InGaZnO4 with an amorphous structure, O atom (neighbours Zn at 2.04 Å (which has 4 O), In at 2.08 Å (5 O), Zn at 2.09 Å (4 O), In at 2.11 Å (5 O); 2.75 Å from the defect) at an O vacancy (charge 0; the missing O was bonded to 2 In and 1 Zn; nearest metals Zn at 1.7 Å, In at 1.8 Å, In at 2.2 Å, Zn at 2.7 Å and Zn at 3.1 Å), 1 eV broadening, energy scale calibrated to ZnO's measured peak by r2SCAN with a full core hole (remark: such values missed their lab check; a learned potential made the glass) → O K-edge absorption onset at a cross section of 0.25 Mb 531.31 eV, E_centroid (O K-edge XAS, 528–548 eV) 538.58 eV, X-ray absorption peak energy Ep (O K edge, 1st of 3 peaks) 532.4 eV, position of the 2nd of 3 oxygen K-edge absorption peaks 535.5 eV, O K-edge XANES peak position (peak 3 of 3) 538.2 eV
amorphous InGaO_x (In/Ga = 1/1), O atom (neighbours Ga at 1.82 Å (which has 5 O), In at 2.04 Å (6 O), In at 2.13 Å (6 O)), defect-free, quenched sample 2, rearranged to a lower form, 1 eV broadening, energy scale calibrated to ZnO's measured peak by LAK with a full core hole on r2SCAN geometries (remark: such values missed their lab check; a learned potential made the glass) → O K-edge absorption onset at a cross section of 0.25 Mb 532.16 eV, E_centroid (O K-edge XAS, 528–548 eV) 538.52 eV, X-ray absorption peak energy Ep (O K edge, 1st of 3 peaks) 534.7 eV, position of the 2nd of 3 oxygen K-edge absorption peaks 538.4 eV, O K-edge XANES peak position (peak 3 of 3) 544.1 eV
amorphous indium gallium zinc oxide with an atomic ratio of In:Ga:Zn = 5:1:6, O atom (neighbours Ga at 1.86 Å (which has 4 O), Zn at 1.99 Å (4 O), Zn at 2.00 Å (5 O), In at 2.42 Å (6 O); 2.08 Å from the defect) at an O vacancy (charge +2; the missing O was bonded to 2 In and 2 Zn; nearest metals Zn at 2.3 Å, In at 2.4 Å, Zn at 2.5 Å, In at 2.6 Å and Zn at 3.0 Å), 1 eV broadening, energy scale calibrated to ZnO's measured peak by r2SCAN with a full core hole (remark: such values missed their lab check; a learned potential made the glass) → O K-edge absorption onset at a cross section of 0.25 Mb 532.19 eV, E_centroid (O K-edge XAS, 528–548 eV) 538.88 eV, X-ray absorption peak energy Ep (O K edge, 1st of 4 peaks) 534.7 eV, position of the 2nd of 4 oxygen K-edge absorption peaks 537.7 eV, O K-edge XANES peak position (peak 3 of 4) 539.7 eV, O K-edge XAS peak position (4th of 4 peaks) 543.9 eV
amorphous indium gallium zinc oxide with an atomic ratio of In:Ga:Zn = 5:1:3, O atom (neighbours In at 2.07 Å (which has 5 O), In at 2.09 Å (6 O), In at 2.20 Å (6 O); 3.6 Å from the defect) at an O vacancy (charge 0; the missing O was bonded to 2 In, 1 Ga and 1 Zn; nearest metals In at 1.6 Å, In at 2.0 Å, Zn at 2.5 Å, Ga at 2.8 Å and Zn at 3.6 Å), 1 eV broadening, energy scale calibrated to ZnO's measured peak by r2SCAN with a full core hole (remark: such values missed their lab check; a learned potential made the glass) → O K-edge absorption onset at a cross section of 0.25 Mb 531.30 eV, E_centroid (O K-edge XAS, 528–548 eV) 537.97 eV, X-ray absorption peak energy Ep (O K edge, 1st of 3 peaks) 533.4 eV, position of the 2nd of 3 oxygen K-edge absorption peaks 537.5 eV, O K-edge XANES peak position (peak 3 of 3) 545.7 eV
amorphous In-Ga oxide (In:Ga = 3:1), O atom (of those within 4 Å) whose 1s level changes most at an O vacancy (charge 0) by r2SCAN with a full core hole (remark: such values missed their lab check; a learned potential made the glass; some sites may ionize in a larger cell; some sites aren't minima in HSE06; some sites include a lasting rearrangement of the glass) → O K-edge onset (σ = 0.25 Mb, 1 eV broadening, calibrated to expt. ZnO peak, avg. of 14 sites) 531.30 eV, onset energy E_onset of the O K absorption edge at 0.25 Mb (smallest of 14 site values, 1 eV broadening, calibrated against the measured ZnO peak) 529.87 eV, onset energy E_onset of the O K absorption edge at 0.25 Mb (largest of 14 site values, 1 eV broadening, calibrated against the measured ZnO peak) 531.93 eV, spread (1 s.d.) of the X-ray absorption onset at the oxygen K edge among 14 sites 0.53 eV, mean O K-edge leading-edge position at 0.25 Mb for the 5 sites with 2 In and 1 Ga in the first coordination shell (1 eV broadening, calibrated to the experimental ZnO peak position) 531.62 eV, 4-site average of the K-shell photoabsorption threshold Eth of O in 3-fold In coordination (0.25 Mb crossing, 1 eV smearing, calibrated to the experimental ZnO peak position) 530.83 eV
amorphous indium gallium zinc oxide with an atomic ratio of In:Ga:Zn = 1:2:1, O atom (neighbours Ga at 1.86 Å (which has 4 O), Ga at 1.91 Å (4 O), In at 2.14 Å (5 O)), defect-free, quenched sample 4, 1 eV broadening, energy scale calibrated to ZnO's measured peak by r2SCAN with half a core hole (remark: such values missed their lab check; a learned potential made the glass) → O K-edge absorption onset at a cross section of 0.25 Mb 532.37 eV, E_centroid (O K-edge XAS, 528–548 eV) 538.92 eV, X-ray absorption peak energy Ep (O K edge, 1st of 3 peaks) 537.2 eV, position of the 2nd of 3 oxygen K-edge absorption peaks 539.3 eV, O K-edge XANES peak position (peak 3 of 3) 545.5 eV
amorphous In-Ga-Zn oxide (In:Ga:Zn = 4:2:3), O atom (neighbours In at 2.10 Å (which has 6 O), In at 2.11 Å (6 O), In at 2.17 Å (6 O), Zn at 2.34 Å (5 O)), defect-free, quenched sample 2, 1 eV broadening, energy scale calibrated to ZnO's measured peak by LAK with a full core hole on r2SCAN geometries (remark: such values missed their lab check; a learned potential made the glass) → O K-edge absorption onset at a cross section of 0.25 Mb 531.34 eV, E_centroid (O K-edge XAS, 528–548 eV) 538.30 eV, X-ray absorption peak energy Ep (O K edge, 1st of 2 peaks) 533.2 eV, position of the 2nd of 2 oxygen K-edge absorption peaks 539.0 eV
amorphous indium gallium zinc oxide with an atomic ratio of In:Ga:Zn = 1:3:2, hydroxyl's O at interstitial H (charge +1) by r2SCAN with half a core hole (remark: such values missed their lab check; a learned potential made the glass) → O K-edge onset (σ = 0.25 Mb, 1 eV broadening, calibrated to expt. ZnO peak, avg. of 16 sites) 533.80 eV, onset energy E_onset of the O K absorption edge at 0.25 Mb (smallest of 16 site values, 1 eV broadening, calibrated against the measured ZnO peak) 533.06 eV, onset energy E_onset of the O K absorption edge at 0.25 Mb (largest of 16 site values, 1 eV broadening, calibrated against the measured ZnO peak) 534.55 eV, spread (1 s.d.) of the X-ray absorption onset at the oxygen K edge among 16 sites 0.50 eV, site-averaged O K-edge XANES centroid (16 sites, range 528–548 eV, broadening 1 eV, aligned to the experimental ZnO peak) 540.18 eV, min E_centroid across 16 sites for O K-edge XAS (528–548 eV, 1 eV broadening, calibrated on the measured ZnO peak) 539.73 eV